Computed values

Crystal; Symmetry; Case; Theory; Remark; Result
titanium(III) oxyfluoride; R-3m; -0.5% biaxial strain parallel to (0001); PBEsol; -; "DOS within ~0.2 eV of EF 0.723 states/eV per atom; spin polarisation near the Fermi level 95.86 %; largest local spin magnetic moment μ_spin 0.905 μB; strain energy 0.415 meV per atom; average of the two in-plane principal stresses (tension taken as positive) -1.112 GPa"
monoclinic tungsten diphosphide; -; uniaxial strain ∥ [100]: -1.5%; PBEsol; -; "DOS within ~0.2 eV of EF 0.263 states/eV per atom; strain energy 4.264 meV per atom; σ (uniaxial, tension positive) -6.308 GPa"
WHfSTe3; -; freestanding sheet; LDA; -; DOS within ~0.2 eV of EF 0.489 states/eV per atom
CoVO4; Cmmm; -; LDA; -; DOS within ~0.2 eV of EF 0.498 states/eV per atom
WHfS2Te2; P-6m2; -; PBE+D3(BJ); -; DOS within ~0.2 eV of EF 0.476 states/eV per atom
PtPd2Ni3Si3; Pm; -; PBE; -; DOS within ~0.2 eV of EF 0.240 states/eV per atom
Cu3Au-type PtCu3; -; under 7.5 GPa pressure; revPBE; doubtful; "DOS within ~0.2 eV of EF 0.421 states/eV per atom; mean Fermi speed 5.600 10⁵ m/s"
WC-type niobium(III) nitride; P-6m2; -; AM05; -; DOS within ~0.2 eV of EF 0.119 states/eV per atom
CdZn3SeTe3; P4/mmm; -; PBEsol; -; DOS within ~0.2 eV of EF 0.467 states/eV per atom
silver aluminum ditelluride; P4/mmm; under 1 GPa pressure; r2SCAN; -; "DOS within ~0.2 eV of EF 0.398 states/eV per atom; mean Fermi speed 8.232 10⁵ m/s"
Sr2BiNbO6; P4/mmm; -; r2SCAN+rVV10; -; DOS within ~0.2 eV of EF 0.122 states/eV per atom
CuPdNiGa; F-43m; at 10 GPa; optB88-vdW; -; "DOS within ~0.2 eV of EF 0.506 states/eV per atom; mean Fermi speed 5.880 10⁵ m/s"
CrCoBr4; Cmmm; under 2 GPa pressure; PBEsol; doubtful; DOS within ~0.2 eV of EF 0.762 states/eV per atom
NiBNP; P-6m2; +1.2% biaxial strain parallel to (0001); rev-vdW-DF2; -; "DOS within ~0.2 eV of EF 0.552 states/eV per atom; strain energy 6.657 meV per atom; average of the two in-plane principal stresses (tension taken as positive) 6.447 GPa"
calcium metal; I4/mmm; -; LDA; -; "DOS within ~0.2 eV of EF 1.407 states/eV per atom; mean Fermi speed 2.694 10⁵ m/s"
MoTiN2; P4/mmm; -; LDA; -; "DOS within ~0.2 eV of EF 0.553 states/eV per atom; mean Fermi speed 5.750 10⁵ m/s"
Nb2CN; P4/mmm; +1% biaxial strain parallel to (001); PBEsol; -; "DOS within ~0.2 eV of EF 0.434 states/eV per atom; mean Fermi speed 8.035 10⁵ m/s; average of the two in-plane principal stresses (tension taken as positive) 7.160 GPa"
PbSi7; Pm; in the unit cell of GeSi7; GFN1-xTB (tight binding); -; DOS within ~0.2 eV of EF 0.163 states/eV per atom
Hf2Ti2VN5; I4/mmm; +2% biaxial strain parallel to (001); LAK; -; DOS within ~0.2 eV of EF 0.487 states/eV per atom
ZnCu3S4; P4mm; -; rev-vdW-DF2; -; DOS within ~0.2 eV of EF 0.369 states/eV per atom
YAu4In; F-43m; -; RPBE; doubtful; DOS within ~0.2 eV of EF 0.168 states/eV per atom
CuInO2; P4mm; on the lattice of CuGaO2; LDA; -; "DOS within ~0.2 eV of EF 0.315 states/eV per atom; mean Fermi speed 5.424 10⁵ m/s"
WTiO4; Cmmm; -; PBEsol; -; DOS within ~0.2 eV of EF 0.585 states/eV per atom
hexagonal Co2Ge; P63/mmc; at 4.5 GPa; PBEsol; -; DOS within ~0.2 eV of EF 0.986 states/eV per atom